Simulation summary

Q: What does r2SCAN give for HfFe$_5$ (F$\bar{4}$3m) (biaxially strained by +2% in the (001) plane)?
A: The net spin moment is 1.97 μ_B/atom.